H6 Rb2 Th1 [P-62m], ion: H, by: vacancy; the learned potential PET-MAD (on structures that it relaxed and DFT didn't); hydrogen vacancy migration energy Em (machine-learning interatomic potential): 0.46 eV; Em(V_H) for 3D percolation (MLIP): 0.70 eV
rock-salt RbH [Fm-3m], ion: H, by: vacancy; the learned potential PET-MAD (on structures that it relaxed and DFT didn't); hydrogen vacancy migration energy Em (machine-learning interatomic potential): 0.42 eV; Em(V_H) for 3D percolation (MLIP): 0.42 eV